{"compound": "monoclinic ordered MoS1.5Se0.5", "space_group": "P2/m", "system": "2D sheet, 1 layer", "method": "DFT (LDA)", "remark": "doubtful", "direction-averaged hole mass mh (harmonic mean) [m_0]": 0.598}
{"compound": "monoclinic MoSeTe", "space_group": "Pm", "method": "PBE+D3(BJ)", "direction-averaged hole mass mh (harmonic mean) [m_0]": 1.306, "shear modulus (VRH average) [GPa]": 35.10, "modulus of elasticity (Hill average) [GPa]": 85.02, "Poisson's ratio (Hill)": 0.211}
{"compound": "monoclinic MoWS2Se2", "space_group": "Cm", "system": "2D sheet, 2 layers", "method": "PBE+D3(BJ)", "direction-averaged hole mass mh (harmonic mean) [m_0]": 1.212}
{"compound": "monoclinic AlScSi2O7", "space_group": "C2", "method": "DFT-r2SCAN", "direction-averaged hole mass mh (harmonic mean) [m_0]": 2.509}